alpha-Al2O3 (R-3c), germanium-for-aluminum substitution paired with a germanium-for-aluminum substitution (GeAl–GeAl), charge +1, spin 1/2, about C3 symmetry, nucleus: Al with 6 O at 1.83 to 2.00 Å, 3.4 Å from the atom with the most spin, mean of 3 alike | r2SCAN on HSE06 geometries (remark: this charge is never the stable one; the isotropic part lacks core polarization) | isotropic component of the aluminum-27 hyperfine interaction 4.67 MHz | ²⁷Al anisotropic hyperfine constant b (A∥ = a + 2b) 0.78 MHz
aluminum nitride (AlN), sulfur-for-nitrogen substitution paired with a carbon-for-nitrogen substitution (SN–CN), charge +1, spin 1/2, about Cs symmetry, nucleus: Al with 3 N at 1.85 to 1.86 Å and 1 S at 2.21 Å, 3.15 Å from the atom with the most spin | HSE (remark: the isotropic part lacks core polarization) | isotropic component of the aluminum-27 hyperfine interaction 6.10 MHz | ²⁷Al anisotropic hyperfine constant b (A∥ = a + 2b) 0.58 MHz
monoclinic HfO2, silicon-for-hafnium substitution paired with an aluminum-for-hafnium substitution (SiHf–AlHf), charge 0, spin 1/2, about C1 symmetry, nucleus: Al with 6 O at 1.86 to 2.01 Å, part of the defect, 4.95 Å from the atom with the most spin | PBEsol on HSE06 geometries (remark: a lower, rearranged state exists; the isotropic part lacks core polarization) | isotropic component of the aluminum-27 hyperfine interaction 0.46 MHz | ²⁷Al anisotropic hyperfine constant b (A∥ = a + 2b) 0.31 MHz